Compound	System	Theory	Remark	Result
Cl at the Σ5 (001) twist grain boundary in bcc Mo	0.99 nm² per solute atom	RPBE	the same calculation in r2SCAN missed its lab check	lowest segregation energy, referenced to a substitutional site in bulk Mo (negative values favour segregation) -1.79 eV
F at the Mo(110)/β-Si3N4(0001) coincidence interface	areal solute density 1/1.05 nm⁻², commensurate 15:2 surface cells, θ = 19.5°, ε(Si3N4) = 3.6%, 1.5%	DFT-PBEsol	not checked against measurements; an idealized interface, with no sites tried inside the Si3N4; a lower, rearranged form isn't counted	lowest segregation energy, referenced to a substitutional site in bulk Mo (negative values favour segregation) -4.32 eV
Sn at the coincidence interface of Mo(110) with Ti-terminated TiN(111)	substituting on the most open Mo site, one solute atom per 0.98 nm², matched at 14:13 surface cells, rotated by 0.8°, TiN strained by 0.2% and -2.7%	DFT-r2SCAN	not checked against measurements; an idealized interface, with no sites tried inside the TiN	energy of the segregated solute minus that of the solute on a substitutional site in bulk Mo -0.69 eV